Crystal; System; Method; Remark; Result
oxygen vacancy (V_O) close to the interface between amorphous HfO2 and amorphous Al2O3; 1.9 Å into the amorphous Al2O3 from interface 2, at a site bonded to 3 Al + 1 Hf; r²SCAN; "one site in one model; a metastable level in HSE06; not converged with the cell's size; the same calculation in HSE06 missed its lab check"; ε(+1/0) − E_VBM, a-HfO2 2.37 eV
oxygen interstitial near the heterointerface of an amorphous HfO2 film on amorphous SiO2; 1.8 Å into the amorphous HfO2 from interface 2, bonded to 4 Hf at charge +2, bonded to 2 Hf + 1 Si at charge -2; HISS; "one site in one model; a metastable level in HSE06; includes a wider rearrangement of the stack; the defect moves or rebonds away from this site; not converged with the cell's size; its depth differs with its charge; the same calculation in HSE06 missed its lab check"; ε(-1/-2) − E_VBM, a-HfO2 1.38 eV